crystal & method & remark & result \\
\hline
the gas-phase reaction W(C6H6)2 → W(C6H6) + C6H6 & ωB97M-V//PBE0-D3(BJ) & not checked against measurements; a ground state's spin is unsure & enthalpy of bond dissociation at 298 K 388.7 kJ/mol; ΔG (298 K, 1 bar) 330 kJ/mol; ΔG (500 K, 1 bar) 290 kJ/mol; ΔG (700 K, 1 bar) 251 kJ/mol \\
gas-phase reaction Mo(CO)5(NMe3) → Mo(CO)4(NMe3) + CO & CCSD(T)//PBE0-D3(BJ) & - & enthalpy of bond dissociation at 298 K 141.4 kJ/mol \\
the gas-phase reaction Al(NMe2)2(OH) → Al(NMe2)2 + OH & CCSD(T)//PBE0-D3(BJ) & not checked against measurements & enthalpy of bond dissociation at 298 K 539.8 kJ/mol \\
gas-phase reaction InMe3(OMe2) → InMe3 + Me2O & r2SCAN-D4//PBE0-D3(BJ) & this method missed its lab check & enthalpy of bond dissociation at 298 K 50.8 kJ/mol \\